Calculations on Rh on Sn's site in rutile SnO2 [P42/mnm] with r2SCAN meta-GGA (remark: the spin is unsure) yield an unpaired electron number in the q = +1 state of 2, an unpaired electron number in the q = 0 state of 1, an unpaired electron number in the q = -1 state of 0.0, a local magnetic moment on the Rh atom in charge state +1, within its PAW sphere of 1.11 μ_B and a local magnetic moment on the Rh atom in charge state 0, within its PAW sphere of 0.68 μ_B.
Calculations on Zn_i in c-boron nitride with r2SCAN meta-GGA (remark: the spin is unsure; a lower state may be missing) yield an unpaired electron number in the q = +2 state of 0.0.